Computed values

r2SCAN ΔSCF on r2SCAN+rVV10 geometries predicts that a C atom (bonded to 3 H and Si; one of 2 alike) of intact adsorbed SiMe2(NMe2)2 on bare β-Si3N4(0001) (coverage 0.67 per nm²) (remark: its lab check passed, but had no case like this; the surface is metastable, as it has a lower form; at best metastable, as a reacted form is lower) has a C 1s core-level binding energy (CLBE, from the surface's pre-adsorption vacuum level, aligned to one measured peak) of 290.32 eV.

optB88-vdW//rev-vdW-DF2 gives the reaction CoCp2* → Co(cyclo[CCHCHCHCH])(Cp)* + H* on Co/Si-terminated CoSi(100) precovered with 14.1 Si per nm² (lateral cell area: 1.56 nm²) (remark: the same calculation in rev-vdW-DF2 missed its lab check on clean surfaces' barriers) a forward activation barrier from the adsorbed reactant of 0.59 eV, an apparent activation energy relative to the gas-phase reactant of -0.69 eV and a coverage-induced shift of the transition-state energy from its clean-surface value, both relative to the gas phase of 0.48 eV.

r²SCAN gives an In atom (bonded to 5 O; to 6 O without the defect; 2.58 Å from the defect) at an O vacancy (charge +2; the missing O was bonded to 2 In, 1 Ga and 1 Zn; nearest metals In at 2.5 Å, Zn at 2.5 Å, In at 2.6 Å, Ga at 3.1 Å and Ga at 3.1 Å) in amorphous mixed oxide of indium, gallium and zinc in the atomic proportions 3:2:1 (remark: such values missed their lab check, which had only other elements; a learned potential made the glass) a quadrupole coupling constant C_Q of ¹¹⁵In of 200 MHz and a quadrupole asymmetry parameter η of 0.47.

r2SCAN+rVV10 gives a C atom (bonded to 3 H and C; one of 6 alike) of intact adsorbed 2,2,6,6-tetramethyl-3,5-heptanedione (enol) on clean Cu(111) (coverage = 0.67/nm2) a shortest C–H bond of 1.09 angstrom, a longest C-H bond distance of 1.10 angstrom, a C–C bond length of 1.54 angstrom and a vertical offset Δz from the highest non-H atom of the pre-adsorption surface of 3.5 angstrom.

PBEsol gives randomly distributed substitutional Zr on Al sites in RuAl in Pm$\bar{3}$m (defect-to-lattice-site ratio 11.8:100, corresponding to 24% of the aluminum positions) a ρ of 8.43 g/cm^3 and a volume change relative to the perfect crystal with the same number of lattice sites (uncertainty at least 0.5 percentage points) of 6.9 %.

r2SCAN-D4//ωB97X-D3(BJ) gives the gas-phase oxidative addition IrCl3 + CH3CH2I → Ir(C2H5)Cl3I (remark: the same calculation in ωB97M-V missed its lab check on activation energies; strong spin-orbit coupling is left out; backside and radical paths weren't searched) a transition-state enthalpy relative to the separated reactants at 298 K for the triplet pathway of -13.9 kJ mol⁻¹.

PBEsol ΔSCF on r2SCAN+rVV10 geometries gives a surface Si atom (bonded to 4 O, and to O of the adsorbate; 1.3 Å below the adsorbate-free surface's top heavy atom) beside intact adsorbed Hf(OMe)4 on non-crystalline SiO$_2$ carrying 4.1 fluorine atoms per nm² of surface (coverage = 0.69/nm2) (remark: its lab check passed, but had no case like this; one small patch, and a learned potential made the glass; the surface is metastable, as it has a lower form; at best metastable, as a reacted form is lower) a Si 2p3/2 core-level binding energy (CLBE, from the surface's pre-adsorption vacuum level, aligned to one measured peak) of 109.22 eV and a Si 2p3/2 CLS relative to the substrate component of -0.03 eV.

HSE06 on r2SCAN geometries predicts that an O atom (bonded to 2 In and 1 Ga at 1.85 to 2.13 Å) in amorphous mixed oxide of indium, gallium and zinc in the atomic proportions 4:1:1 (melt-quench model no. 7, without defects) (remark: such values missed their lab check; a learned potential made the glass) has an oxygen-17 quadrupolar coupling C_Q of 5.36 MHz.

r2SCAN on HSE06 geometries gives Si on Hf's site next to Ta on Hf's site in HfO2 in Pca21 (charge -2, spin 1/2, about C1 symmetry, nucleus: Si with 3 O at 1.75 to 1.83 Å, part of the defect, 3.6 Å from the atom with the most spin) (remark: the electron may be partly the host's own; the isotropic part lacks core polarization) an isotropic hyperfine constant a(²⁹Si) of 1.28 MHz and an anisotropic ²⁹Si hyperfine constant b (A∥ = a + 2b) of -0.56 MHz.

PBEsol on r2SCAN geometries gives Ga on N's site in ZrN in Fm-3m (remark: not checked against measurements) a heat of solution of gallium (references: bulk Ga, N$_2$) of 6.62 eV.

r²SCAN predicts that polar orthorhombic (Pca21) ZrO$_2$ with Y on 6.25% of the cation sites and H on 3.12% of the anion sites (unstressed, one Zr$_{30}$Y$_2$O$_{62}$H$_2$ special quasi-random structure, single-domain, long axis labelled 1, positive 3 along the polarization relative to the fluorite parent phase) (remark: not checked against measurements) has a piezoelectric coefficient e$_{33}$ of -1.36 C m⁻², a piezoelectric coefficient e$_{31}$ of -1.69 C m⁻², a piezoelectric coefficient e$_{32}$ of -1.78 C m⁻², a piezoelectric coefficient e$_{15}$ of -0.25 C m⁻² and a piezoelectric coefficient e$_{24}$ of 0.68 C m⁻².

HSE06 on r2SCAN geometries gives an In atom (bonded to 6 O; 3.47 Å from the defect) at interstitial H (charge -1; as a hydroxyl; nearest metals Zn at 2.3 Å, In at 2.5 Å, In at 2.7 Å, In at 2.8 Å and In at 2.9 Å) in amorphous In-Zn oxide (In:Zn = 2:1) (remark: such values missed their lab check, which had only other elements; a learned potential made the glass; it may ionize in a larger cell; metals trap two of the electrons, and in HSE06 such forms are almost never as stable as charge +1) a quadrupole coupling constant C_Q of ¹¹⁵In of 199 MHz.

r2SCAN ΔSCF predicts that $\mathrm{Sc_{Al}}$ in AlAs (charge 0, atom: As with 3 Al at 2.44 to 2.45 Å and 1 Sc at 2.60 Å, 2.6 Å from the defect) (remark: such values missed their lab check; one k-point can split like atoms by about 0.3 eV) has a ΔBE(As 3d) vs. defect-free bulk of -0.23 eV, an initial-state As 3d binding-energy shift with respect to the pristine crystal of -0.25 eV and a final-state contribution to the As 3d core-level shift relative to the perfect crystal of 0.02 eV.

transition-state theory with Eckart tunneling on ωB97M-V//ωB97X-D3(BJ) gives the gas-phase oxidative addition IrCl3 + Si2H6 → Ir(SiH3)2Cl3 (remark: this method missed its lab check on rates; in ωB97M-V at 300 °C it's limited by collisions, so only an upper bound; needs a change of spin, so may be far slower; overstated, as the saddle lies below the reactants; may be far slower at low pressure; strong spin-orbit coupling is left out) a decadic logarithm of the limiting high-pressure reaction probability per collision for the S = 1 pathway at 100 °C of 0.0, a decadic logarithm of the limiting high-pressure reaction probability per collision for the S = 1 pathway at 200 °C of 0.0, a decadic logarithm of the limiting high-pressure reaction probability per collision for the S = 1 pathway at 300 °C of 0.0 and a decadic logarithm of the limiting high-pressure reaction probability per collision for the S = 1 pathway at 400 °C of 0.0.

PBEsol gives Y-doped polar orthorhombic Hf$_{0.5}$Zr$_{0.5}$O$_2$ (Pca2₁) with Y on 12.5% of cation sites and charge-compensating vacancies on 3.12% of O sites (film orientation (111), biaxial strain +2%, one Hf$_{14}$Zr$_{14}$Y$_4$O$_{62}$ SQS, switching path: uniform, via Pbcm, oxygen through the cation planes) (remark: the same calculation in r2SCAN+rVV10 missed its lab check; the polar phase is strongly distorted; real films switch at far lower fields) an intrinsic coercive field for forward switching, from the steepest slope of the energy path of 22.4 MV/cm and an intrinsic coercive field from max. dE/dP along the path, backward switching of 23.1 MV/cm.

HSE06 predicts that $\mathrm{Mn_{Hf}}$ in HfSiO$_4$ in I4$_1$/amd (charge 0, spin 3/2, about C2v symmetry, nucleus: O with 1 Si at 1.64 Å, 1 Mn at 1.91 Å and 1 Hf at 2.19 Å, 1.91 Å from the atom with the most spin, mean of 2 alike) has a ¹⁷O principal hyperfine coupling constant (smallest in magnitude) of -1.81 MHz, a ¹⁷O HFC principal value A$_{ii}$ (second largest in magnitude) of -5.39 MHz, a ¹⁷O A-tensor eigenvalue of largest magnitude of 13.9 MHz and a core spin-polarisation contribution to A$_{iso}$(¹⁷O) of -3.98 MHz.

r2SCAN on HSE06 geometries gives Sr on Zr's site next to a vacancy of O in monoclinic ZrO2 in P21/c (charge +1, spin 1/2, on the O site with 3 Zr at a mean 2.09 Å, about C1 symmetry, nucleus: O with 3 Zr at 2.10 to 2.19 Å, 1 O at 2.24 Å and 1 Sr at 2.40 Å, 2.24 Å from the atom with the most spin) (remark: this charge is never the stable one; in a test radical the isotropic part was over 25% off the all-electron value) an isotropic ¹⁷O HFCC of -41.3 MHz and an A$_{dip}$(¹⁷O) (A∥ = A$_{iso}$ + 2A_dip) of -35.8 MHz.

r2SCAN ΔSCF on r2SCAN+rVV10 geometries gives an O atom (in CO; bonded to C, and to 2 W of the surface) of reacted COS (split into CO (on W) and S (on W)) on clean W(110) (coverage = 0.88/nm2) (remark: its lab check passed, but had no case like this; other products may be lower) an O 1s core-level binding energy relative to E$_F$ (calibrated against one experimental peak) of 531.70 eV.

r2SCAN+rVV10 predicts that a surface Ga atom (bonded to 3 As, and to O of the adsorbate; 0.5 Å below the adsorbate-free surface's top heavy atom) beside intact adsorbed H2O on bare (110) face of GaAs (coverage = 0.74/nm2) has a shortest Ga–As bond of 2.43 angstrom, a longest Ga-As bond distance of 2.45 angstrom and a length of the Ga-O bond to the adsorbed species of 2.13 angstrom.

PBEsol on rescaled r2SCAN geometries gives the Pt_Ni–O_Ni pair (with O off-center) in NiSi in Pnma (isostructural with MnP, 96 atomic sites per supercell) (remark: not checked against measurements; may include binding to the vacancy beside O; the interaction reaches far, so further shells and periodic images may matter) a maximum binding energy among the configurations examined (attraction positive) of 0.128 eV.

HSE06 predicts that an O atom (bonded to 1 H at 0.97 Å and 2 Si at 1.77 to 1.80 Å; bonded to the added H; 0.9 Å into the amorphous SiO2 from the interface at the Si face (0001) of 4H-SiC) at interstitial H (charge +1; 1.4 Å into the amorphous SiO2 from the interface at the Si face (0001) of 4H-SiC) in a stack of 4H-SiC with a nitrided SiO$_2$ dielectric on its polar faces (remark: one small model of the interface) has a ground-state IAO charge of O of -0.73 e.

RPBE//r2SCAN+rVV10 gives the ligand transfer F* + SOCl2 → Cl* + SOFCl, which hands Cl to a top Al atom (originally bonded to 6 F) on alpha-AlF$_3$ (01$\bar{1}$2), 6-fold coordinated site (A = 1.92 nm² per surface cell) (remark: r2SCAN+rVV10 missed its lab check on barriers; a lower path may exist; the saddle may be that of another motion) a ΔE‡ relative to the adsorbed state of 1.02 eV, a transition state energy with respect to the separated reactants of 0.61 eV, a reverse activation energy from the adsorbed products of 0.26 eV and an effective barrier including desorption, defined as the largest rise from any state to a later state of 1.02 eV.

G₀W₀@r2SCAN + r2SCAN+rVV10 relaxation energies predicts that Si on Mg's site in MgZnSe2 in P-4m2 (an ordered alloy) (remark: the host's gap may be too narrow; not converged with the cell's size; not checked against measurements) has a (0/+2) level relative to the valence band maximum of 2.29 eV.

rev-vdW-DF2//r2SCAN+rVV10 predicts that the reaction ZrCl* + F* + SiCl4(g) → ZrCl2* + SiFCl3(g) at a top Zr atom (originally bonded to 6 F; already out on the surface, 6.4 Å from its lattice site) on fluorinated m-ZrO$_2$($\bar{1}$11) with 18.0 F/nm² (1.33 nm² cell of a rebuilt version of the surface) (remark: not checked against measurements; the surface has many rebuilt forms, and lower ones may exist; the surface is metastable, as it has a lower form) has a reaction energy of ligand uptake of -0.21 eV.

transition-state theory on HSE06-D3(BJ)//r2SCAN+rVV10 gives the etch step (*Ge)2(*GeH)Si(OH) + HBr(g) → (*Ge)(*GeH)SiBr(OH) + *GeH (HBr breaking the Si-Ge back bond) on Si$_{0.5}$Ge$_{0.5}$(100) fully covered by OH–Si–Ge–H dimers, with the adsorbates on alternating sides of the row (Si site with initial bond lengths Si-O 1.66 Å and Si-Ge 2.39, 2.39, 2.46 Å, breaking the 2.39 Å bond, 1.22 nm² cell) (remark: r2SCAN+rVV10 missed its lab check on barriers; one random arrangement of the alloy) a log10(r/s⁻¹) for barrier crossing per vacant site from the gas at 1 Torr and 25 °C of -4.1, a log10(r/s⁻¹) for barrier crossing per vacant site from the gas at 1 Torr and 250 °C of -1.5, a log10(r/s⁻¹) for barrier crossing per vacant site from the gas at 1 Torr and 600 °C of 0.0, a log₁₀ of the surface reaction rate constant k (s⁻¹) from the adsorbed state at 25 °C of -1.7, a log₁₀ of the surface reaction rate constant k (s⁻¹) from the adsorbed state at 250 °C of 4.4 and a log₁₀ of the surface reaction rate constant k (s⁻¹) from the adsorbed state at 600 °C of 7.7.

LAK on r2SCAN geometries gives an O atom (bonded to 2 In and 1 Ga; 2.32 Å from the defect) at interstitial H (charge +1; as a hydroxyl; nearest metals Ga at 2.4 Å, Zn at 2.6 Å, In at 2.7 Å, Ga at 3.2 Å and Zn at 3.3 Å) in a-InGaZnO$_4$ (low density, 4.75 g/cc) (remark: such values missed their lab check; a learned potential made the glass; includes a lasting rearrangement of the glass) an oxygen-17 quadrupolar coupling C_Q of 3.64 MHz.

harmonic transition-state theory on r2SCAN+rVV10//rev-vdW-DF2 predicts that WOCl$_4$* + Si* → WOCl$_3$* + SiCl* on Si-terminated tetragonal WSi$_2$(112) with a Si precoverage of 14.5 per nm² (lateral cell area: 1.24 nm²) (remark: the same calculation in rev-vdW-DF2 missed its lab check on clean surfaces' barriers; the surface itself rearranges; the layer rearranges into a lower form than its reference; the search may have missed a lower arrangement of the layer; only an estimate, as no saddle converged) has a lg(k$_f$/s⁻¹) at 200 °C, site-normalised, unit coverages of 1.1, a lg(k$_f$/s⁻¹) at 300 °C, site-normalised, unit coverages of 3.3, a lg(k$_f$/s⁻¹) at 400 °C, site-normalised, unit coverages of 4.8 and a log10 k$_b$ (s⁻¹ per site, unit coverages) at 300 °C of -7.0.

G0W0@ωB97X-D3(BJ)//ωB97X-D3(BJ) gives gaseous ZrCpH2 (name: (cyclopentadienyl)dihydridozirconium) (remark: not checked against measurements) a negative of the energy of occupied level 7 relative to vacuum, counted from the highest, degenerate levels grouped of 13.7 eV, a negative of the energy of occupied level 8 relative to vacuum, counted from the highest, degenerate levels grouped of 14.2 eV, a negative of the energy of occupied level 9 relative to vacuum, counted from the highest, degenerate levels grouped of 18.0 eV, a negative of the energy of occupied level 10 relative to vacuum, counted from the highest, degenerate levels grouped of 18.4 eV, a negative of the energy of occupied level 11 relative to vacuum, counted from the highest, degenerate levels grouped of 23.0 eV and a negative of the energy of occupied level 12 relative to vacuum, counted from the highest, degenerate levels grouped of 27.3 eV.

rev-vdW-DF2 gives the reaction Ti(CH3)Cl3* → Ti(CH2)Cl3* + H* on Al-terminated γ-TiAl(110) precovered with 19.0 Ti per nm² (lateral cell area: 1.37 nm²) (remark: the surface itself rearranges; the layer rearranges into a lower form than its reference) a breaking C-H bond distance at the TS of 1.53 angstrom, a transition-state imaginary-mode wavenumber with immobile slab atoms, sign dropped of 1052 cm⁻¹ and a zero-point energy correction to the forward activation energy of -0.15 eV.

LAK ΔSCF on r2SCAN geometries predicts that an N atom (bonded to 5 Ti at 2.04 to 2.11 Å; 2.1 Å from the defect's centre; 2.2 Å into the electrode from the electrode's outer plane) at a Ti vacancy (in the electrode's outer plane) in a stack of TiN(001)/a-SiO$_2$/TiN(001) stack with 1.7 extra O atoms per nm² (remark: atoms' shifts narrowly missed their lab check; one small model of the interface) has a N 1s chemical shift relative to the same atom in the absence of the defect of -0.75 eV.

ωB97M-V/SMD//B3LYP-D4 predicts that the aqueous cleavage of the Ga-N bond of GaCl2(H2O)-NHGa(OH)2(H2O) (a cluster model of GaN) by H3PO4 (3 further explicit waters, etchant at 1 mol/L, a path on which the metal first binds the new group) (remark: this method missed its lab check; includes the metal's uptake of water; the metal may hold too few waters; forms with a further bridge, which can be much lower, were left out) has a relative electronic energy of the pre-reactive complex (separated reactants set to zero) of -79.5 kJ mol⁻¹, an electronic energy of TS1 (Ga–O bond formation) relative to the isolated reactants of -82.0 kJ mol⁻¹, an INT electronic energy vs. separated reactants (non-water ligand added to metal, target bond unbroken) of -102.1 kJ mol⁻¹, an electronic energy of TS2 (Ga-N bond cleavage) relative to the separated reactants of -37.9 kJ mol⁻¹ and an electronic energy of the product complex relative to the isolated reactants of -136.3 kJ mol⁻¹.

RPBE predicts that a single B adatom on Ni(111) has a minimum adatom–Ni distance at the TS of the lowest-barrier hop of 1.82 angstrom, an elevation above the unadsorbed surface's outermost atom at the activated state of the easiest hop of 1.05 angstrom, an atoms-in-molecules (AIM) charge at the saddle point of the minimum-barrier hop of 0.02 e and a size of the adatom's Hirshfeld spin moment at the activated state of the easiest hop of 0.04 μB.